Calculated properties

[r²SCAN, for the best-conducting or the mean polarisation] HfMoAl in Amm2 (remark: above a zero of ε1 at 1.51 eV that is too damped to count): first plasmon energy Ep (best-conducting or mean polarisation) = 20.37 eV
[r²SCAN, with independent particles] Sc3Sb2Se in Immm: film extinction coefficient at 365 nm = 2.08, thin-film refractive index (n) at λ = 365 nm = 2.65
[r²SCAN+U] SrCu2O4 in I41/amd: density ρ = 4.70 g/cc, ΔE vs. competing phases = 117 meV atom⁻¹
[r²SCAN+U] Cu₁₁Mn₁₃O₃₂ in C2/m: mean free path at which the normalized cumulative κph reaches 0.5 at room temperature in r²SCAN+U BTE calculations = 34.1 nm, relative weight of four-phonon processes in the scattering of heat-conducting phonons at room temperature (r2SCAN+U Boltzmann transport) = 7.1 %